Computed values

According to MACE-MPA-0 (machine-learned potential), Mg2H2GeO5 (Imm2) (remark: without LO-TO splitting) has a highest-frequency Γ mode without LO–TO splitting of 3626 cm^-1.

At the GGA-PBEsol level, SiO2 (P6222) (+1% biaxial strain in the (0001) plane) (remark: doubtful) shows a harmonic mean of the directional hole effective masses of 2.442 m0.

According to LDA (VWN), Au7Ag3Sn2Bi3 (P3m1) (at 1.5 GPa) has a density of states N(E) averaged over approximately EF ± 0.4 eV of 0.354 states/eV per atom.

At the DFT-LDA level, rhombohedral ordered Sn₀.₂₅Si₀.₇₅O₂ (R3m) (lattice parameters set to GeSi₃O₈ values) shows a calculated minimum direct energy gap of 3.803 eV.

At the GGA-PBEsol level, triclinic CuFePt₂F₁₂ (P1̄) (ε_[100] = -2.25%, uniaxial) shows a maximum site-projected spin moment of 3.883 μB, an energy relative to the unstrained structure of 0.897 meV atom⁻¹ and a uniaxial tensile stress (negative in compression) of -0.761 GPa.

At the GGA-PBEsol level, hcp copper (P6₃/mmc) shows a density of states N(E) averaged over approximately EF ± 0.2 eV of 0.322 states/eV per atom and a ⟨vF⟩ of 9.676 10⁵ m/s.

At the GGA-PBEsol level, FePt (Pm-3m) (remark: not the ground state) shows a ⟨vF⟩ of 3.138 10⁵ m/s, a spin polarization near the Fermi level of -81.48 %, an elastic modulus C11 of 123.7 GPa, an elastic modulus C12 of 267.7 GPa, an elastic modulus C44 of 100.4 GPa and a maximum site-projected spin moment of 2.968 μB. When FePt (CuAuI type, P4/mmm) is measured, the ordered moment is 2.8 μB (for Fe, 300 K, ordered, moment parallel to c, neutron diffraction).

At the GGA-PBEsol level, monoclinic ordered Ga₀.₂₅Al₀.₇₅P (Cc) shows a calculated minimum direct energy gap of 1.458 eV.

According to DFT-LDA, monoclinic Li₅HfP₃ (C2/c) has a calculated minimum direct energy gap of 0.992 eV.

At the WC level, tetragonal Fe₆PtNi (P4/mmm) ((110) biaxial strain, ε = -2.25%) shows a density of states N(E) averaged over approximately EF ± 0.2 eV of 0.947 states/eV per atom, a spin polarization near the Fermi level of -58.89 % and a maximum site-projected spin moment of 2.716 μB.

At the B3LYP level, trigonal ordered YSc₁.₅In₀.₅N₃ (P3m1) shows a calculated minimum direct energy gap of 2.649 eV.

At the r²SCAN level, trigonal NaVS₂ (P3̄m1) (remark: doubtful: it includes the strain energy of another functional's geometry) shows a total-energy difference E − E_R3m of -8.25 meV atom⁻¹.